ZnInGaO4 (indium gallium zinc oxide) (R3m), Mg interstitial (Mg(i)), modeled as ordered, q = +2 defects at 1E20/cm³, no phonon scattering by electrons or holes; r2SCAN + T-matrix and Boltzmann transport (remark: this method missed its lab check on dopants that give free carriers; the defect's scattering is probably a little low; the real, disordered material conducts heat much less well); mean defect-induced phonon scattering rate at 0.5 THz: 0.035 ns⁻¹; mean defect-induced phonon scattering rate at 1 THz: 0.53 ns⁻¹; mean defect-induced phonon scattering rate at 1.5 THz: 3.6 ns⁻¹; mean defect-induced phonon scattering rate at 2 THz: 11 ns⁻¹
4H-silicon carbide (P6_3mc), Cu incorporated on the Si sublattice (Cu(Si)), 4H, Si(h) site, q = -2, S = 1/2, n_def = 1×10²⁰ cm⁻³, no phonon-carrier scattering; PBEsol (partly with r2SCAN force constants) + T-matrix and Boltzmann transport (remark: the same calculation in r2SCAN missed its lab check on dopants that give free carriers; the defect's scattering is probably a little low; leaves out scattering by the defect's spin or reorientation; rough, as its electronic state depends on the k-points; sensitive to a small gap between the defect's levels); mean defect-induced phonon scattering rate at 2 THz: 1.6 ns⁻¹; mean defect-induced phonon scattering rate at 3 THz: 12 ns⁻¹; mean defect-induced phonon scattering rate at 4 THz: 180 ns⁻¹; mean defect-induced phonon scattering rate at 6 THz: 210 ns⁻¹; mean defect-induced phonon scattering rate at 8 THz: 140 ns⁻¹; mean defect-induced phonon scattering rate at 12 THz: 120 ns⁻¹
corundum-type gallium oxide, Cr incorporated on the Ga sublattice (Cr(Ga)), charge q = 0, 2S = 3, n_def = 1×10²⁰ cm⁻³; r2SCAN + T-matrix and Boltzmann transport (remark: this method missed its lab check; leaves out scattering by the defect's spin or reorientation); mean defect-induced phonon scattering rate at 1.5 THz: 0.13 ns⁻¹; mean defect-induced phonon scattering rate at 2 THz: 0.42 ns⁻¹; mean defect-induced phonon scattering rate at 3 THz: 2.3 ns⁻¹; mean defect-induced phonon scattering rate at 4 THz: 13 ns⁻¹; mean defect-induced phonon scattering rate at 6 THz: 31 ns⁻¹; mean defect-induced phonon scattering rate at 8 THz: 28 ns⁻¹
zinc-blende InAs (F$\bar{4}$3m, No. 216), substitutional Br on the As site, charge +2, no free-carrier scattering, 1e20 defects/cm³; r2SCAN + T-matrix and Boltzmann transport (remark: this method missed its lab check on dopants that give free carriers; the defect's scattering is probably a little low; the host's gap nearly or wholly closes in this functional); mean defect-induced phonon scattering rate at 0.5 THz: 0.17 ns⁻¹; mean defect-induced phonon scattering rate at 1 THz: 6.6 ns⁻¹; mean defect-induced phonon scattering rate at 1.5 THz: 39 ns⁻¹; mean defect-induced phonon scattering rate at 2 THz: 32 ns⁻¹